Simulation summary

YMg2 Laves phase(10-11) surface, half a plane of Mg termination above 2 Mg by r2SCAN -> WF 3.5 eV
ZrW4O12(110) surface in I4/mmm, #139, O termination above 2 W by r2SCAN -> WF 3.2 eV
SrNiRuO6(11-1) surface in C2, #5, 0.5 O (out of 2 O) termination above 2 O and Ni by r2SCAN+U -> WF 5.6 eV
PrPtAl(101) surface in Pnma, #62, Pr termination above Pt by r2SCAN -> WF 2.7 eV
Sc2RuZn3(0001) surface in R-3m, #166, 3 Zn termination above Sc by r2SCAN -> WF 4.5 eV
Sc4NiPt2Zn(10-11) surface in R-3m, #166, Zn termination above Sc by r2SCAN -> WF 3.7 eV
Hf2TiPd4As4(001) surface in Pm, #6, As termination above Pd, Pd, As and Ti by r2SCAN -> WF 5.2 eV
SmCoGa5(100) surface in P4/mmm, #123, half a plane of Ga termination above SmCoGa2 by r2SCAN -> WF 4.2 eV